Simulation summary

Ta4AlGa (Cmmm) by DFT (LDA) → atomic volume 16 Å3/atom